crystal, symmetry, system, method, result
Au-Cu-Sn-Bi compound AuCuSnBi, P3m1, "(11-20) biaxial strain, ε = +2%", DFT-PBE, lattice constant a 4.485 angstrom; unit-cell edge length c 5.480 angstrom; density 10.47 g/cc; average nearest-neighbor distance 2.756 angstrom; shortest Cu nearest-neighbour distance 2.665 angstrom; d_max from Cu to its first coordination shell 2.865 angstrom
AlIn3P2As2, R3m, uniaxially strained by +0.75% along [1-100], DFT-PBE, lattice constant a 4.233 angstrom; unit-cell edge length c 41.24 angstrom; density 4.562 g/cc; average nearest-neighbor distance 2.548 angstrom; shortest In nearest-neighbour distance 2.573 angstrom; d_max from In to its first coordination shell 2.685 angstrom